Calculated properties

Within GGA-PBEsol, a Li_Zn center (site 2 of 2) in CaZn (#194) (1 of 16 replaced) is found to have a density of states within about 0.4 eV of the Fermi level of 0.760 states/eV per atom.

A neutral Zn vacancy in Mg5ZnGa4 (P4/mmm) (40-atom cell) was studied in GGA-PBEsol, where its density of states within about 0.4 eV of the Fermi level equals 0.370 states/eV per atom.

Within HISS, a neutral Pt_Sc center in Sc3PtGa5 (#189) (simulation box of 27 atoms) is found to have a density of states within about 0.4 eV of the Fermi level of 0.267 states/eV per atom.

TaMo3SSe7 (#156) was studied in optB88-vdW, where its density of states within about 0.4 eV of the Fermi level equals 0.211 states/eV per atom.